DFT results

Compound & Symmetry & Functional & Result \\
\hline
ScGeTe$_4$ & Cmc2$_1$, #36 & r2SCAN+rVV10 & lattice constant a 3.952 Å; lattice constant b 16.07 Å; lattice constant c 11.26 Å; density 5.832 g/cm³; mean distance to the nearest neighbour 2.738 Å; shortest distance from Sc to its first shell of neighbours 2.945 Å \\
Hg$_2$SnZn$_3$S$_6$ & P1, #1 & HSE06 & elastic Debye temperature 177.7 K \\